DFT results

compound & symmetry & method & result & experiment \\
\hline
Br1 Cl3 Cu1 Pd1 & Pbam, orthorhombic & r2SCAN+rVV10 & density 4.25 g/cm³; energy above competing phases 36 meV/atom; cohesive energy 2.98 eV/atom & - \\
Cd2 S1 Se3 & Pc, monoclinic & r2SCAN+rVV10 & density 5.81 g/cm³; energy above competing phases 38 meV/atom; cohesive energy 2.77 eV/atom & - \\
nickel germanide & Cmcm, orthorhombic & r2SCAN meta-GGA & density 8.39 g/cm³; energy above competing phases 180 meV/atom; cohesive energy 4.35 eV/atom; states at Fermi level 0.43 per eV per atom & - \\
germanium selenide & C2/m, monoclinic & r2SCAN meta-GGA & density 4.26 g/cm³; energy above competing phases 55 meV/atom; cohesive energy 3.39 eV/atom; states at Fermi level 0.03 per eV per atom & GeSe (Pnma): density = 5.6 g/cm³, cohesive energy = 642 kJ/mol (heats of formation) \\
TiTaO4 & I41md & r2SCAN+U & density 7.09 g/cm³; energy above competing phases -46 meV/atom & - \\
Be1 Ge1 N2 & P-4m2, tetragonal & r2SCAN meta-GGA & density 4.95 g/cm³; cohesive energy 5.08 eV/atom & - \\
Be4 Cu1 & I4/m, tetragonal & r2SCAN meta-GGA & density 3.87 g/cm³; energy above competing phases 42 meV/atom; cohesive energy 3.87 eV/atom; states at Fermi level 0.16 per eV per atom & - \\
Fe2 Mn1 O6 Ti1 & Pna2$_1$, orthorhombic & r2SCAN+U & density 4.57 g/cm³; energy above competing phases 56 meV/atom & - \\
tetragonal PbTiO3 & P4mm & r2SCAN meta-GGA & density 7.60 g/cm³; energy above competing phases -28 meV/atom; cohesive energy 5.73 eV/atom & density = 7.999 g/cm³ (tetragonal, single crystal) \\
NiAs-type PtBi & P63/mmc & r2SCAN+rVV10 & density 14.75 g/cm³; energy above competing phases -56 meV/atom; cohesive energy 4.56 eV/atom; states at Fermi level 0.44 per eV per atom & - \\
Se4 Sr1 Ti1 Tl2 & P2$_1$2$_1$2, orthorhombic & r2SCAN+rVV10 & density 6.09 g/cm³; energy above competing phases 44 meV/atom; cohesive energy 4.02 eV/atom & - \\
Al1 O4 Rb5 & Pca2$_1$, orthorhombic & r2SCAN meta-GGA & density 3.83 g/cm³; energy above competing phases 30 meV/atom; cohesive energy 3.64 eV/atom & - \\
lacunar spinel GaV$_4$S$_8$ & F-43m, cubic & r2SCAN meta-GGA & density 3.85 g/cm³; energy above competing phases -19 meV/atom; cohesive energy 4.61 eV/atom; states at Fermi level 0.21 per eV per atom & - \\
O11 Si4 Te1 & R-3c, rhombohedral & r2SCAN meta-GGA & density 3.45 g/cm³; energy above competing phases 34 meV/atom; cohesive energy 5.73 eV/atom & - \\
Ba1 Na3 O12 Ta4 & Im-3, cubic & r2SCAN meta-GGA & density 7.54 g/cm³; energy above competing phases 7 meV/atom; cohesive energy 6.52 eV/atom; states at Fermi level 0.15 per eV per atom & - \\
ZrPtCd2 & Fm-3m & HSE06 hybrid DFT & density 11.43 g/cm³; energy above competing phases 310 meV/atom & - \\
Ba3 F4 Li2 Te2 & I4/mmm, tetragonal & r2SCAN meta-GGA & density 4.88 g/cm³; energy above competing phases 52 meV/atom; cohesive energy 4.60 eV/atom & - \\
Ag1 O2 Sc1 & P6$_3$/mmc, hexagonal & r2SCAN meta-GGA & density 5.57 g/cm³; energy above competing phases -31 meV/atom; cohesive energy 5.63 eV/atom & - \\
O1 S1 Sb2 Se1 & P2$_1$/m, monoclinic & HSE06+D3 & density 5.87 g/cm³; energy above competing phases 52 meV/atom & - \\
Fe2F5 & P-1 & r2SCAN+U & density 3.34 g/cm³; energy above competing phases 68 meV/atom & - \\
Lu6 N4 Rh1 & I4/mmm, tetragonal & r2SCAN meta-GGA & density 11.77 g/cm³; energy above competing phases 34 meV/atom; cohesive energy 6.27 eV/atom; states at Fermi level 0.21 per eV per atom & - \\
ScMgIr2 & Fm-3m & r2SCAN meta-GGA & density 12.03 g/cm³; energy above competing phases 10 meV/atom; cohesive energy 5.76 eV/atom; states at Fermi level 0.40 per eV per atom & - \\
MgMn4Be10As10 & C2/m & MS2 & density 4.70 g/cm³ & - \\
Ca1 Li2 Nb4 O8 & P2/m, monoclinic & r2SCAN meta-GGA & density 5.61 g/cm³; energy above competing phases 29 meV/atom; cohesive energy 6.31 eV/atom & - \\
potassium auride & Fm-3m, cubic & r2SCAN+rVV10 & density 5.55 g/cm³; energy above competing phases 131 meV/atom; cohesive energy 2.51 eV/atom & - \\
calcium metaborate & Pbcn, orthorhombic & r2SCAN meta-GGA & density 2.72 g/cm³; energy above competing phases 17 meV/atom; cohesive energy 6.58 eV/atom & density = 2.702 g/cm³ (I) \\
Ag3 Al1 In2 O6 & C2/m, monoclinic & r2SCAN meta-GGA & density 6.99 g/cm³; energy above competing phases 27 meV/atom; cohesive energy 4.37 eV/atom & - \\
Cu3 In2 O6 Sc1 & P6$_3$/mcm, hexagonal & r2SCAN+U & density 5.79 g/cm³; energy above competing phases 28 meV/atom & - \\
tungsten disilicide & P6$_3$/mmc, hexagonal & HSE06+D3 & density 8.92 g/cm³; energy above competing phases 527 meV/atom & WSi2 (I4/mmm): density = 9.8 g/cm³ \\
Ir3 O12 Rh5 & R3, rhombohedral & r2SCAN meta-GGA & density 9.92 g/cm³; energy above competing phases 140 meV/atom; cohesive energy 4.88 eV/atom & - \\
Hg2TaNbS4 & Pm & r2SCAN+rVV10 & density 7.75 g/cm³; energy above competing phases -3 meV/atom; cohesive energy 4.55 eV/atom; states at Fermi level 0.28 per eV per atom & - \\
Ca2 F1 O6 Ta2 & Fd-3m, cubic & DFT (PBEsol) & density 6.84 g/cm³; states at Fermi level 0.18 per eV per atom & - \\